First-principles data

1. RbAgC2 [P4/mmm, #123], As_C, on 1 of 16 sublattice sites: hybrid DFT (HSE06) (remark: doubtful: it includes the strain energy of another functional's geometry) substitution energy 1.84 eV
2. MgPtIn4 [I4/mcm, #140], Ni_Pt, on 1 of 4 sublattice sites: MACE-MPA-0 (machine-learned potential) substitution energy 1.27 eV